| formula | case | method | remark | electronic reaction energy ΔE$_r$ [eV] | Gibbs reaction energy at 200 °C, all gases at 1 bar each [eV] | Gibbs reaction energy at 300 °C, all gases at 1 bar each [eV] | Gibbs reaction energy at 400 °C, all gases at 1 bar each [eV] |
|---|---|---|---|---|---|---|---|
| reaction MoH2Cp2(g) + 2 SiH4(g) → MoSi2(s) + CpH(g) + 5/2 C2H2(g) + 9/2 H2(g) | - | r2SCAN+rVV10//rev-vdW-DF2 | this method missed its lab check, putting depositions too far uphill | 4.02 | 0.41 | -0.27 | -0.97 |
| the reaction W(CO)6(g) + 6 N2O(g) → W(s) + 6 CO2(g) + 6 N2(g) | - | rev-vdW-DF2 | this method missed its lab check, putting depositions too far uphill | -15.86 | -19.11 | -19.75 | -20.38 |
| reaction Ru(EtCp)(dmpd)(g) + 29/3 O3(g) → Ru(s) + 14 CO2(g) + 9 H2(g) + H2O(g) | dmpd: 2,4-dimethylpentadienyl | r2SCAN+rVV10//rev-vdW-DF2 | this method missed its lab check, putting depositions too far uphill | -72.73 | -82.03 | -83.71 | -85.41 |
| reaction MoCp(CO)2(NO)(g) + 3/2 HCHO(g) → Mo(s) + 3/2 C2H2(g) + HCN(g) + 9/2 CO(g) + 2 H2(g) | - | optB88-vdW//rev-vdW-DF2 | this method missed its lab check, putting depositions too far uphill | 6.77 | 1.49 | 0.54 | -0.41 |